Computed values

[DFT-r2SCAN] Ga2IrRhSr [I-4m2, #119]: electric field gradient Vzz at Ir = 24.5 ×10²¹ V/m², EFG asymmetry parameter η at the Ir site = 0.00, Ir quadrupolar coupling magnitude = 484 MHz, highest pure quadrupole resonance frequency of iridium = 242 MHz
[DFT-r2SCAN] Al3AuY [Pnma, #62]: electric field gradient Vzz at Au = 8.26 ×10²¹ V/m², EFG asymmetry parameter η at the Au site = 0.03, Au quadrupolar coupling magnitude = 109 MHz, highest pure quadrupole resonance frequency of gold = 54.6 MHz
[DFT-r2SCAN] FeIr3 [Pm-3m]: electric field gradient Vzz at Ir = -5.60 ×10²¹ V/m², EFG asymmetry parameter η at the Ir site = 0.00, Ir quadrupolar coupling magnitude = 111 MHz, highest pure quadrupole resonance frequency of iridium = 55.3 MHz
[r²SCAN+rVV10] PtHgCl5 [C2/c, #15]: electric field gradient Vzz at Hg = 26.4 ×10²¹ V/m², EFG asymmetry parameter η at the Hg site = 0.65, Hg quadrupolar coupling magnitude = 247 MHz, highest pure quadrupole resonance frequency of mercury = 132 MHz
[DFT-r2SCAN] AlMn6Ge [P4/mmm, #123]: electric field gradient Vzz at Al = -0.86 ×10²¹ V/m², EFG asymmetry parameter η at the Al site = 0.00, Al quadrupolar coupling magnitude = 3.05 MHz, highest pure quadrupole resonance frequency of aluminum = 0.915 MHz, electric field gradient Vzz at Ge = -1.97 ×10²¹ V/m², EFG asymmetry parameter η at the Ge site = 0.00
[DFT-r2SCAN] La7Cu3 [P63mc]: electric field gradient Vzz at Cu = 5.82 ×10²¹ V/m², EFG asymmetry parameter η at the Cu site = 0.03, Cu quadrupolar coupling magnitude = 31.0 MHz, highest pure quadrupole resonance frequency of copper = 15.5 MHz
[DFT-r2SCAN] Ga3Pt3Y [R-3, #148]: electric field gradient Vzz at Pt = 16.6 ×10²¹ V/m², EFG asymmetry parameter η at the Pt site = 0.10
[DFT-r2SCAN] IrNi5 [Cmmm, #65]: electric field gradient Vzz at Ir = -2.41 ×10²¹ V/m², EFG asymmetry parameter η at the Ir site = 0.54, Ir quadrupolar coupling magnitude = 47.5 MHz, highest pure quadrupole resonance frequency of iridium = 24.9 MHz
[DFT-r2SCAN] Zn16PtY2 [R3m, #160]: electric field gradient Vzz at Pt = -4.81 ×10²¹ V/m², EFG asymmetry parameter η at the Pt site = 0.00
[DFT-r2SCAN] Ba3PtIn3Sn2 [P-62m]: electric field gradient Vzz at Pt = -11.5 ×10²¹ V/m², EFG asymmetry parameter η at the Pt site = 0.00
[DFT-r2SCAN] Bi2PtRh [P-3m1, #164]: electric field gradient Vzz at Pt = -13.9 ×10²¹ V/m², EFG asymmetry parameter η at the Pt site = 0.00
[DFT-r2SCAN] SnInAu2 [Pmmn, #59]: electric field gradient Vzz at Au = -14.8 ×10²¹ V/m², EFG asymmetry parameter η at the Au site = 0.11, Au quadrupolar coupling magnitude = 195 MHz, highest pure quadrupole resonance frequency of gold = 97.9 MHz
[r²SCAN+rVV10] KHg2AuCl8 [P-1]: electric field gradient Vzz at Hg = -56.5 ×10²¹ V/m², EFG asymmetry parameter η at the Hg site = 0.12
[DFT-r2SCAN] Ir2Zr3 [P-3m1, #164]: electric field gradient Vzz at Ir = 1.27 ×10²¹ V/m², EFG asymmetry parameter η at the Ir site = 0.00, Ir quadrupolar coupling magnitude = 25.1 MHz, highest pure quadrupole resonance frequency of iridium = 12.6 MHz
[DFT-r2SCAN] Pt2NiCo [Cmmm, #65]: electric field gradient Vzz at Pt = 8.59 ×10²¹ V/m², EFG asymmetry parameter η at the Pt site = 0.02
[DFT-r2SCAN] Sc2IrIn [P4/mmm]: electric field gradient Vzz at Ir = 8.05 ×10²¹ V/m², EFG asymmetry parameter η at the Ir site = 0.00
[DFT-r2SCAN] AuCrY2C [P4/mmm, #123]: electric field gradient Vzz at Au = 16.7 ×10²¹ V/m², EFG asymmetry parameter η at the Au site = 0.00, Au quadrupolar coupling magnitude = 221 MHz, highest pure quadrupole resonance frequency of gold = 110 MHz
[DFT-r2SCAN] InAuPd3Sr [P-6m2, #187]: electric field gradient Vzz at Au = -26.1 ×10²¹ V/m², EFG asymmetry parameter η at the Au site = 0.00, Au quadrupolar coupling magnitude = 345 MHz, highest pure quadrupole resonance frequency of gold = 172 MHz
[r²SCAN+rVV10] La2AuGaTe5 [Cmc21]: electric field gradient Vzz at Au = 27.3 ×10²¹ V/m², EFG asymmetry parameter η at the Au site = 0.10, Au quadrupolar coupling magnitude = 361 MHz, highest pure quadrupole resonance frequency of gold = 181 MHz
[DFT-r2SCAN] CaY2Au [Cmcm]: electric field gradient Vzz at Au = 28.0 ×10²¹ V/m², EFG asymmetry parameter η at the Au site = 0.77, Au quadrupolar coupling magnitude = 370 MHz, highest pure quadrupole resonance frequency of gold = 203 MHz
[DFT-r2SCAN] IrRhV [Cmcm, #63]: electric field gradient Vzz at Ir = 6.11 ×10²¹ V/m², EFG asymmetry parameter η at the Ir site = 0.98, Ir quadrupolar coupling magnitude = 121 MHz, highest pure quadrupole resonance frequency of iridium = 69.2 MHz
[DFT-r2SCAN] AlZnAu2Y [I-4m2, #119]: electric field gradient Vzz at Au = -18.5 ×10²¹ V/m², EFG asymmetry parameter η at the Au site = 0.04, Au quadrupolar coupling magnitude = 245 MHz, highest pure quadrupole resonance frequency of gold = 122 MHz
[r²SCAN+U] Pu3HgTl4O12 [C2/m, #12]: electric field gradient Vzz at Hg = -52.0 ×10²¹ V/m², EFG asymmetry parameter η at the Hg site = 0.03, Hg quadrupolar coupling magnitude = 487 MHz, highest pure quadrupole resonance frequency of mercury = 244 MHz
[DFT-r2SCAN] Sn3Ir2Sc3 [P-62m, #189]: electric field gradient Vzz at Ir = 16.9 ×10²¹ V/m², EFG asymmetry parameter η at the Ir site = 0.00